an isolated pair of neutral Mg and Ga atoms, lowest electronic state found by scalar-relativistic r2SCAN -> energy of the second-lowest electron configuration found relative to the lowest at r = 0.25 Å 0.91 eV, energy of the second-lowest electron configuration found relative to the lowest at r = 0.45 Å 0.08 eV, energy of the second-lowest electron configuration found relative to the lowest at r = 0.7 Å 0.26 eV, energy of the second-lowest electron configuration found relative to the lowest at r = 0.8 Å 0.40 eV, energy of the second-lowest electron configuration found relative to the lowest at r = 0.9 Å 0.74 eV, energy of the second-lowest electron configuration found relative to the lowest at r = 1 Å 0.98 eV
pair of neutral Co and Sb atoms in vacuum, minimum-energy electronic state among those found by scalar-relativistic r2SCAN -> energy of the second-lowest electron configuration found relative to the lowest at r = 2 Å 0.08 eV, energy of the second-lowest electron configuration found relative to the lowest at r = 2.2 Å 0.04 eV
pair of neutral As and Lu atoms in vacuum, minimum-energy electronic state among those found by scalar-relativistic r2SCAN -> energy of the second-lowest electron configuration found relative to the lowest at r = 1.8 Å 0.49 eV, energy of the second-lowest electron configuration found relative to the lowest at r = 2 Å 0.75 eV, energy of the second-lowest electron configuration found relative to the lowest at r = 2.2 Å 0.68 eV
pair of neutral O and Mn atoms in vacuum, minimum-energy electronic state among those found by scalar-relativistic r2SCAN -> energy of the second-lowest electron configuration found relative to the lowest at r = 1 Å 0.17 eV, energy of the second-lowest electron configuration found relative to the lowest at r = 1.2 Å 0.34 eV, energy of the second-lowest electron configuration found relative to the lowest at r = 1.3 Å 0.85 eV
an isolated pair of neutral P and Tc atoms, lowest electronic state found by scalar-relativistic r2SCAN -> energy of the second-lowest electron configuration found relative to the lowest at r = 1.5 Å 0.36 eV, energy of the second-lowest electron configuration found relative to the lowest at r = 1.6 Å 0.33 eV, energy of the second-lowest electron configuration found relative to the lowest at r = 1.8 Å 0.02 eV, energy of the second-lowest electron configuration found relative to the lowest at r = 2 Å 0.18 eV
pair of neutral Br and Re atoms in vacuum, minimum-energy electronic state among those found by scalar-relativistic r2SCAN -> energy of the second-lowest electron configuration found relative to the lowest at r = 1.8 Å 0.80 eV, energy of the second-lowest electron configuration found relative to the lowest at r = 2 Å 0.74 eV, energy of the second-lowest electron configuration found relative to the lowest at r = 2.2 Å 0.10 eV
an isolated pair of neutral Mn and As atoms, lowest electronic state found by scalar-relativistic r2SCAN -> energy of the second-lowest electron configuration found relative to the lowest at r = 2 Å 0.55 eV, energy of the second-lowest electron configuration found relative to the lowest at r = 2.2 Å 0.47 eV
an isolated pair of neutral Na and Mo atoms, lowest electronic state found by scalar-relativistic r2SCAN -> energy of the second-lowest electron configuration found relative to the lowest at r = 2.2 Å 0.75 eV, energy of the second-lowest electron configuration found relative to the lowest at r = 2.4 Å 0.72 eV, energy of the second-lowest electron configuration found relative to the lowest at r = 2.6 Å 0.68 eV
pair of neutral Sb and Au atoms in vacuum, minimum-energy electronic state among those found by scalar-relativistic r2SCAN -> energy of the second-lowest electron configuration found relative to the lowest at r = 0.4 Å 0.06 eV, energy of the second-lowest electron configuration found relative to the lowest at r = 0.6 Å 0.57 eV, energy of the second-lowest electron configuration found relative to the lowest at r = 1.2 Å 0.62 eV, energy of the second-lowest electron configuration found relative to the lowest at r = 1.3 Å 0.41 eV, energy of the second-lowest electron configuration found relative to the lowest at r = 1.6 Å 0.99 eV
pair of neutral Ba and Ta atoms in vacuum, minimum-energy electronic state among those found by scalar-relativistic r2SCAN -> energy of the second-lowest electron configuration found relative to the lowest at r = 1.6 Å 0.17 eV, energy of the second-lowest electron configuration found relative to the lowest at r = 1.8 Å 0.11 eV, energy of the second-lowest electron configuration found relative to the lowest at r = 2.2 Å 0.17 eV, energy of the second-lowest electron configuration found relative to the lowest at r = 2.4 Å 0.17 eV, energy of the second-lowest electron configuration found relative to the lowest at r = 2.6 Å 0.26 eV
pair of neutral Sc and Br atoms in vacuum, minimum-energy electronic state among those found by scalar-relativistic r2SCAN -> energy of the second-lowest electron configuration found relative to the lowest at r = 1.5 Å 0.47 eV, energy of the second-lowest electron configuration found relative to the lowest at r = 1.6 Å 0.46 eV, energy of the second-lowest electron configuration found relative to the lowest at r = 1.8 Å 0.26 eV, energy of the second-lowest electron configuration found relative to the lowest at r = 2 Å 0.03 eV, energy of the second-lowest electron configuration found relative to the lowest at r = 2.2 Å 0.31 eV
an isolated pair of neutral S and Cr atoms, lowest electronic state found by scalar-relativistic r2SCAN -> energy of the second-lowest electron configuration found relative to the lowest at r = 0.4 Å 0.38 eV, energy of the second-lowest electron configuration found relative to the lowest at r = 0.45 Å 0.73 eV, energy of the second-lowest electron configuration found relative to the lowest at r = 0.8 Å 0.11 eV, energy of the second-lowest electron configuration found relative to the lowest at r = 0.9 Å 0.03 eV, energy of the second-lowest electron configuration found relative to the lowest at r = 1 Å 0.01 eV, energy of the second-lowest electron configuration found relative to the lowest at r = 1.1 Å 0.04 eV
pair of neutral Ag and In atoms in vacuum, minimum-energy electronic state among those found by scalar-relativistic r2SCAN -> energy of the second-lowest electron configuration found relative to the lowest at r = 2.2 Å 0.98 eV
an isolated pair of neutral Ni and Tl atoms, lowest electronic state found by scalar-relativistic r2SCAN -> energy of the second-lowest electron configuration found relative to the lowest at r = 1.3 Å 0.58 eV, energy of the second-lowest electron configuration found relative to the lowest at r = 1.4 Å 0.08 eV, energy of the second-lowest electron configuration found relative to the lowest at r = 1.5 Å 0.55 eV, energy of the second-lowest electron configuration found relative to the lowest at r = 1.6 Å 0.89 eV, energy of the second-lowest electron configuration found relative to the lowest at r = 1.8 Å 0.64 eV, energy of the second-lowest electron configuration found relative to the lowest at r = 2 Å 0.08 eV
pair of neutral Li and Ti atoms in vacuum, minimum-energy electronic state among those found by scalar-relativistic r2SCAN -> energy of the second-lowest electron configuration found relative to the lowest at r = 1.4 Å 0.28 eV, energy of the second-lowest electron configuration found relative to the lowest at r = 1.5 Å 0.14 eV, energy of the second-lowest electron configuration found relative to the lowest at r = 1.6 Å 0.07 eV, energy of the second-lowest electron configuration found relative to the lowest at r = 1.8 Å 0.15 eV, energy of the second-lowest electron configuration found relative to the lowest at r = 2 Å 0.29 eV, energy of the second-lowest electron configuration found relative to the lowest at r = 2.2 Å 0.15 eV
pair of neutral Na and Mg atoms in vacuum, minimum-energy electronic state among those found by scalar-relativistic r2SCAN -> energy of the second-lowest electron configuration found relative to the lowest at r = 1 Å 0.33 eV, energy of the second-lowest electron configuration found relative to the lowest at r = 1.1 Å 0.26 eV, energy of the second-lowest electron configuration found relative to the lowest at r = 1.2 Å 0.23 eV, energy of the second-lowest electron configuration found relative to the lowest at r = 1.3 Å 0.20 eV, energy of the second-lowest electron configuration found relative to the lowest at r = 1.4 Å 0.18 eV, energy of the second-lowest electron configuration found relative to the lowest at r = 1.5 Å 0.14 eV